Formula & Space group & Functional & Remark & Result \\
\hline
Ta$_{3}$NbC$_{4}$ & Pmmm, no. 47 & PBE & doubtful & density of states within about 0.2 eV of the Fermi level 0.315 states/eV per atom \\
Ag9Pd5 & P3m1 & PET-OMAD-S (machine-learned potential) & - & elastic constant C44 36.66 GPa \\